{"compound": "iron monosilicide (FeSi)", "space_group": "P21/c", "system": "-0.8% uniaxial strain along [100]", "method": "PBEsol+DMFT", "largest lasting moment of a d shell in the paramagnet [μB]": 0.439, "largest instantaneous moment of a d shell [μB]": 1.677, "mass enhancement of the quasiparticles": 1.565}